Computed values

HgLa4Te3 in Cmmm, orthorhombic | linear response in r²SCAN | λep 0.20